First-principles data

Ru$_6$Hf$_2$B in Fm-3m, no. 225, keeping the Nb$_2$Ru$_6$B lattice by DFT (r2SCAN) → density of states within about 0.2 eV of the Fermi level 1.047 states/eV per atom
ScGd$_3$O in Pm-3m, no. 221, P = 6 GPa by DFT (r2SCAN) (remark: not the ground state) → lowest optical phonon at the zone centre (negative if imaginary) 97.22 cm⁻¹
Lu$_2$Ge$_2$O$_7$ in C2/m, no. 12 by r²SCAN+D3(BJ) → mean electronic relative permittivity 3.332, long-wavelength refractive index (mean over directions) 1.825
Ga$_5$PAs$_4$ in R3m, no. 160 by DFT (r2SCAN) → hole mass (harmonic mean over directions) 0.149 m_e
TiZrHfMg$_3$N$_6$ in C2, no. 5 by DFT (PBEsol) → volume 10.7 Å³/atom
Zn$_2$PbCs$_2$Te$_4$ in C2/m, no. 12 by MACE-MPA-0+D3(BJ) (machine-learned potential) → shear modulus (Hill average) 12.41 GPa, Young's modulus (Hill average) 31.09 GPa, Poisson's ratio (Hill average) 0.253, longitudinal speed of sound in a polycrystal 2.573 km/s, transverse speed of sound in a polycrystal 1.480 km/s, elastic Debye temperature 147.8 K
GaSbO$_4$ in F-43m, no. 216 by DFT (r2SCAN) → static dielectric constant 5.5
BiLiKRb in P2$_1$/m, no. 11 by hybrid DFT (HSE06) → formation energy -0.49 eV/atom